First-principles data

| Formula | System | Functional | Remark | Result |
|---|---|---|---|---|
| isolated Mg⁰–Mg⁰ atom pair | ΔE = E_pair − ΣE_atom, lowest electronic state identified | scalar-relativistic CCSD(T) | not checked against measurements | interaction energy (0.35 Å apart) 972.6 eV; interaction energy (0.4 Å apart) 698.1 eV; interaction energy (0.45 Å apart) 521.1 eV; interaction energy (0.5 Å apart) 404.5 eV; interaction energy (0.6 Å apart) 268.0 eV; interaction energy (0.7 Å apart) 163.0 eV |
| Ni + Ge system (two neutral atoms in free space) | ΔE = E_pair − ΣE_atom, lowest electronic state identified | scalar-relativistic Hartree-Fock | not checked against measurements | interaction energy (2 Å apart) 0.994 eV |
| Cr + Cs system (two neutral atoms in free space) | ΔE = E_pair − ΣE_atom, lowest electronic state identified | scalar-relativistic LDA | not checked against measurements | interaction energy (2.2 Å apart) 0.734 eV; interaction energy (2.4 Å apart) -0.086 eV; interaction energy (2.6 Å apart) -0.559 eV; interaction energy (2.8 Å apart) -0.837 eV; interaction energy (3 Å apart) -0.982 eV |
| H + Pb system (two neutral atoms in free space) | ΔE = E_pair − ΣE_atom, lowest electronic state identified | scalar-relativistic ωB97M-V | not checked against measurements; lacks spin-orbit coupling, which matters here | interaction energy (0.45 Å apart) 199.5 eV; interaction energy (0.5 Å apart) 147.0 eV; interaction energy (0.6 Å apart) 83.61 eV; interaction energy (0.7 Å apart) 49.92 eV; interaction energy (0.8 Å apart) 30.69 eV; interaction energy (0.9 Å apart) 18.71 eV |
| an isolated pair of neutral Sr and Ta atoms | lowest electronic state found, relative to the separate atoms | scalar-relativistic Hartree-Fock | not checked against measurements | interaction energy (0.8 Å apart) 581.3 eV; interaction energy (0.9 Å apart) 363.5 eV; interaction energy (1 Å apart) 232.4 eV |
| I + Os system (two neutral atoms in free space) | ΔE = E_pair − ΣE_atom, lowest electronic state identified | scalar-relativistic r2SCAN | not checked against measurements; lacks spin-orbit coupling, which matters here | interaction energy (1.2 Å apart) 134.7 eV; interaction energy (1.3 Å apart) 87.60 eV; interaction energy (1.4 Å apart) 56.50 eV; interaction energy (1.5 Å apart) 35.89 eV; interaction energy (1.6 Å apart) 22.23 eV; interaction energy (1.8 Å apart) 6.905 eV |
| Se + Ag system (two neutral atoms in free space) | ΔE = E_pair − ΣE_atom, lowest electronic state identified | scalar-relativistic CCSD(T) | not checked against measurements | interaction energy (1.6 Å apart) 9.554 eV; interaction energy (1.8 Å apart) 2.286 eV; interaction energy (2 Å apart) -0.712 eV; interaction energy (2.2 Å apart) -1.802 eV |
| an isolated pair of neutral Pd and I atoms | lowest electronic state found, relative to the separate atoms | scalar-relativistic Hartree-Fock | not checked against measurements | interaction energy (0.8 Å apart) 687.9 eV; interaction energy (0.9 Å apart) 437.6 eV; interaction energy (1 Å apart) 282.6 eV; interaction energy (1.1 Å apart) 180.5 eV; interaction energy (1.2 Å apart) 115.1 eV; interaction energy (1.3 Å apart) 73.83 eV |
| F + Ga system (two neutral atoms in free space) | ΔE = E_pair − ΣE_atom, lowest electronic state identified | scalar-relativistic PBE0 | not checked against measurements | interaction energy (0.15 Å apart) 9411.7 eV; interaction energy (0.2 Å apart) 5361.4 eV; interaction energy (0.25 Å apart) 3396.4 eV; interaction energy (0.3 Å apart) 2278.9 eV; interaction energy (0.35 Å apart) 1533.8 eV; interaction energy (0.4 Å apart) 1057.3 eV |
| an isolated pair of neutral K and Sr atoms | lowest electronic state found, relative to the separate atoms | scalar-relativistic CCSD(T) | not checked against measurements | interaction energy (4 Å apart) -0.056 eV |
| Be + Lu system (two neutral atoms in free space) | ΔE = E_pair − ΣE_atom, lowest electronic state identified | scalar-relativistic MP2 | not checked against measurements | interaction energy (0.45 Å apart) 623.9 eV; interaction energy (0.5 Å apart) 453.7 eV; interaction energy (0.6 Å apart) 255.5 eV; interaction energy (0.7 Å apart) 153.9 eV; interaction energy (0.8 Å apart) 95.78 eV; interaction energy (0.9 Å apart) 60.29 eV |
| Si + Y system (two neutral atoms in free space) | ΔE = E_pair − ΣE_atom, lowest electronic state identified | scalar-relativistic CCSD(T) | not checked against measurements | interaction energy (1.2 Å apart) 49.63 eV; interaction energy (1.3 Å apart) 32.27 eV; interaction energy (1.4 Å apart) 20.93 eV; interaction energy (1.8 Å apart) 2.782 eV; interaction energy (2 Å apart) -0.030 eV; interaction energy (2.2 Å apart) -1.229 eV |
| H + Zn system (two neutral atoms in free space) | ΔE = E_pair − ΣE_atom, lowest electronic state identified | scalar-relativistic Hartree-Fock | not checked against measurements | interaction energy (0.25 Å apart) 406.4 eV; interaction energy (0.3 Å apart) 261.1 eV; interaction energy (0.35 Å apart) 174.2 eV; interaction energy (0.4 Å apart) 120.5 eV; interaction energy (0.45 Å apart) 86.11 eV; interaction energy (0.5 Å apart) 63.31 eV |
| Ar + Ti system (two neutral atoms in free space) | ΔE = E_pair − ΣE_atom, lowest electronic state identified | scalar-relativistic Hartree-Fock | not checked against measurements | interaction energy (3 Å apart) 0.426 eV |
| S + Re system (two neutral atoms in free space) | ΔE = E_pair − ΣE_atom, lowest electronic state identified | scalar-relativistic LDA | not checked against measurements | interaction energy (0.6 Å apart) 902.8 eV; interaction energy (0.7 Å apart) 531.3 eV; interaction energy (0.8 Å apart) 323.0 eV; interaction energy (0.9 Å apart) 197.1 eV |
| Sn + I system (two neutral atoms in free space) | ΔE = E_pair − ΣE_atom, lowest electronic state identified | scalar-relativistic Hartree-Fock | not checked against measurements | interaction energy (0.8 Å apart) 775.2 eV; interaction energy (0.9 Å apart) 496.6 eV; interaction energy (1 Å apart) 316.3 eV; interaction energy (1.1 Å apart) 204.2 eV; interaction energy (1.2 Å apart) 134.7 eV; interaction energy (1.3 Å apart) 90.71 eV |
| K + Au system (two neutral atoms in free space) | ΔE = E_pair − ΣE_atom, lowest electronic state identified | scalar-relativistic r2SCAN | not checked against measurements | interaction energy (0.7 Å apart) 677.7 eV; interaction energy (0.8 Å apart) 402.5 eV; interaction energy (0.9 Å apart) 245.7 eV; interaction energy (1 Å apart) 154.6 eV; interaction energy (1.1 Å apart) 99.50 eV; interaction energy (1.2 Å apart) 64.71 eV |
| Mg + Ge system (two neutral atoms in free space) | ΔE = E_pair − ΣE_atom, lowest electronic state identified | scalar-relativistic Hartree-Fock | not checked against measurements | interaction energy (1.1 Å apart) 43.27 eV; interaction energy (1.2 Å apart) 30.27 eV; interaction energy (1.3 Å apart) 21.76 eV; interaction energy (1.4 Å apart) 15.92 eV; interaction energy (1.5 Å apart) 11.51 eV; interaction energy (1.6 Å apart) 8.114 eV |
| isolated Ne⁰–Ne⁰ atom pair | ΔE = E_pair − ΣE_atom, lowest electronic state identified | scalar-relativistic CCSD(T) | the same calculation in r2SCAN missed its lab check on noble gases' repulsion below 80 eV | interaction energy (0.35 Å apart) 733.8 eV; interaction energy (0.4 Å apart) 515.1 eV; interaction energy (0.45 Å apart) 368.9 eV; interaction energy (0.5 Å apart) 269.6 eV; interaction energy (0.6 Å apart) 153.3 eV; interaction energy (0.7 Å apart) 95.69 eV |
| an isolated pair of neutral Mn and Rb atoms | lowest electronic state found, relative to the separate atoms | scalar-relativistic LDA | not checked against measurements | interaction energy (1.2 Å apart) 46.67 eV; interaction energy (1.3 Å apart) 30.12 eV; interaction energy (1.4 Å apart) 19.40 eV; interaction energy (1.5 Å apart) 12.51 eV; interaction energy (1.6 Å apart) 8.134 eV; interaction energy (1.8 Å apart) 3.775 eV |
| H + P system (two neutral atoms in free space) | ΔE = E_pair − ΣE_atom, lowest electronic state identified | scalar-relativistic CCSD(T) | not checked against measurements | interaction energy (0.25 Å apart) 252.3 eV; interaction energy (0.3 Å apart) 178.4 eV; interaction energy (0.35 Å apart) 132.3 eV; interaction energy (0.4 Å apart) 100.7 eV; interaction energy (0.45 Å apart) 77.58 eV; interaction energy (0.5 Å apart) 59.84 eV |
| Mn + Cu system (two neutral atoms in free space) | ΔE = E_pair − ΣE_atom, lowest electronic state identified | scalar-relativistic PBE0 | not checked against measurements | interaction energy (2 Å apart) -0.463 eV; interaction energy (2.2 Å apart) -1.063 eV |
| Br + Kr system (two neutral atoms in free space) | ΔE = E_pair − ΣE_atom, lowest electronic state identified | scalar-relativistic CCSD(T) | not checked against measurements | interaction energy (2 Å apart) 4.924 eV; interaction energy (2.2 Å apart) 2.407 eV; interaction energy (2.4 Å apart) 1.142 eV; interaction energy (2.6 Å apart) 0.525 eV; interaction energy (2.8 Å apart) 0.228 eV; interaction energy (3 Å apart) 0.087 eV |
| B + K system (two neutral atoms in free space) | ΔE = E_pair − ΣE_atom, lowest electronic state identified | scalar-relativistic PBE0 | not checked against measurements | interaction energy (0.3 Å apart) 993.8 eV; interaction energy (0.35 Å apart) 690.3 eV; interaction energy (0.4 Å apart) 496.6 eV; interaction energy (0.45 Å apart) 370.0 eV; interaction energy (0.5 Å apart) 285.2 eV; interaction energy (0.6 Å apart) 180.6 eV |